Calculated properties

PET-OMAD-S (machine-learned potential) gives C40 TaSi2 (P6422) an E_form of -0.58 eV per atom. In experiments on TaSi2 (P6422), the formation enthalpy is -0.4122 eV/atom (298 K).

r2SCAN predicts that InAlO3 (Cm) (remark: doubtful: it includes the strain energy of another functional's geometry) has an E_form of -2.44 eV per atom.

PBEsol+D3 gives GaAlO3 (R3c) (remark: doubtful: it includes the strain energy of another functional's geometry) an E_form of -2.61 eV per atom.

PBEsol predicts that ordered Hf0.5Ti0.5S2 (Pc) (remark: doubtful: it includes the strain energy of another functional's geometry) has an E_form of -1.37 eV per atom.

r²SCAN+D3(BJ)-ATM gives ordered Al0.5In0.5P0.5As0.25Sb0.25 (Pmm2) an E_form of -0.40 eV per atom.

r2SCAN predicts that Cd3SeS2 (Cmc21) has an E_form of -0.78 eV per atom.

PBE predicts that Cd3Zn5S5Se3 (Cm) has an E_form of -0.69 eV per atom.

PBE gives LaNi4Pt (Cmmm) an E_form of -0.44 eV per atom.